When the band of the Si-O stretch of OH bonded to Si (mixed with the motion of the slab's own bonds; the 3rd highest in wavenumber of 3 such; one mode per cell) at the reacting site after the step O-H* + HfCl4 → O-HfCl3* + HCl on α-quartz SiO2(10-10) with 7.6 vicinal silanols per nm² (1.3 nm² cell) is calculated with rev-vdW-DF2 (remark: such values missed their lab check in r2SCAN+rVV10; the product may have lower forms), the harmonic normal-mode frequency is 841 1/cm.
We ran ωB97M-V//ωB97X-D3(BJ) on the gas-phase abstraction Al(CH3CH(CH3)O)(CH3)2 + O → Al(CH3CH(CH3)O)(CH2)(CH3) + OH (remark: this method missed its lab check on activation energies; the saddle lies below the separated products) and found that its ΔH‡ (298 K, triplet path, vs. separated reactants) is -104.6 kJ/mol.
When aqueous Ge-O scission with the HF/H3O⁺ pair as the etchant (GeF3-OGe(OH)3 cluster for GeO2) (3 more waters included explicitly, 1 mol dm⁻³ etchant with its components already associated, proceeds associatively) is calculated with ωB97M-V/SMD//B3LYP-D4 (remark: this method missed its lab check), the Gibbs free energy of the reactant complex relative to the separated reactants at 25 °C is 27.4 kJ/mol.
We ran HSE06 on r²SCAN geometries on an O atom (bonded to 1 In, 1 Ga and 1 Zn; 3.72 Å from the defect) at an O vacancy holding two H (charge +2; as one H on metal and a hydroxyl; the missing O was bonded to 2 In and 1 Zn; nearest metals In at 1.8 Å, Zn at 2.5 Å, Zn at 2.7 Å, In at 2.8 Å and Zn at 3.2 Å) in amorphous 2:1:2 indium-gallium-zinc oxide (remark: such values missed their lab check; a learned potential made the glass; the structure isn't a minimum in HSE06; includes a lasting rearrangement of the glass) and found that its electric quadrupole coupling constant C_Q of the O-17 nucleus is 5.91 MHz.
We ran rev-vdW-DF2 on the reaction TiO(CH3CH(CH3)O)2* → Ti(CH3CH(CH3)O)2* + O* on N/Ti-terminated TiN(100) and found that its Ti-O separation at the saddle point for the dissociating bond is 3.54 Å, its magnitude of the imaginary frequency at the transition state in the rigid-slab approximation is 37 1/cm, its transition-state net Bader charge of the adsorbate is -0.53 e and its ZPE difference between transition state and initial state is -0.02 eV.
We ran r²SCAN ΔSCF on HSE06 geometries on a Ge atom (bonded to 1 Si at 2.42 Å and 2 Ge at 2.48 to 2.49 Å; 2.0 Å from the defect's centre; 6.1 Å into the Si0.5Ge0.5 from the interface) at a Si vacancy (charge -2; 4.9 Å into the Si0.5Ge0.5 from the interface) in a stack of pseudomorphic Si0.5Ge0.5 on Si(001) (remark: atoms' shifts narrowly missed their lab check; one small model of the interface) and found that its Ge 2p core-level shift relative to the same atom in the defect-free structure is -1.12 eV.
When the third intermediate in the aqueous oxidation of the Si-Si bond of SiF3-SiF3 (a cluster model of silicon) by H2O2 (3 further explicit waters, etchant at 1 mol/L, multistep oxidation; at this point: adduct) is calculated with ωB97M-V/SMD//B3LYP-D4, the Si–Si(leaving group) Wiberg bond index is 0.80, the IAO partial charge of the central Si is 1.63 e, the IAO partial charge of the leaving silicon atom is 1.56 e and the Wiberg bond order of the new Si–O bond is 0.68.
We ran r²SCAN+rVV10 on a shorted capacitor of tetragonal (P4mm) PbZr0.5Ti0.5O3 (001) between Al(001) electrodes (16 cation planes thick, ending in (Zr,Ti)O2 below and PbO above, ordered alloy, fcc Al strained to fit the film, abrupt single-domain model, polarized toward the top interface) (remark: not checked against measurements) and found that its bulk value of the average out-of-plane cation–anion polar shift is 0.42 Å.
When polar o-phase (Pca21) ZrO2 containing uncompensated O vacancies at a site concentration of 3.12% (lattice-matched to the (001) plane of the polar phase at 0% biaxial strain, in its own lowest-energy orientation, Zr32O62 supercell) is calculated with r²SCAN+rVV10, the Bader charge of Zr (average) is 2.61 e and the Bader charge of O (average) is -1.35 e.
We ran r²SCAN+rVV10 on the etch step (*C)3Si• + Cl2(g) → (*C)3SiCl + Cl(g) (the dangling bond taking Cl from Cl2) on 4H-SiC(0001) surface with each topmost Si atom terminated by one H atom (0.98 nm² surface cell) (remark: this method missed its lab check on barriers; no saddle was found; on the hexagonally stacked one of this polytype's two terraces; semilocal DFT tends to lower or remove radicals' barriers) and found that its activation barrier with respect to the path's initial configuration is 0.00 eV and its overall activation energy (maximum energy rise from any state to any later state, desorption included) is 0.27 eV.
We ran DFT-PBEsol on an individual Co adatom on Ir(111) in the presence of 0.25 ML of coadsorbed O (remark: not checked against measurements; the adatom is metastable, as it's lower once it enters or rearranges the surface; it may sink or react before it hops; functionals disagree on its spin; the added element's arrangement is assumed) and found that its adatom migration barrier for hopping in the most favourable direction is 0.877 eV.
We ran DFT-r2SCAN on solute Mn atoms in NbSi2 [P6222, hexagonal] (rich limits from the elemental reference phases or the onset of spontaneous vacancy formation, neglecting secondary compound phases) (remark: this method missed its lab check; this route is in doubt) and found that its Nb-rich equilibrium activation enthalpy of diffusion via V_Nb, with its most stable site as the zero of energy is 9.96 eV and its Q (V_Nb mechanism, equilibrium, Si-rich, from the most stable site) is 6.92 eV.